DFT results

[PBEsol] EuCdGeS₄ (space group Ama2) (remark: in its own antiferromagnetic order): total magnetic moment per atom = 0.0 μB per atom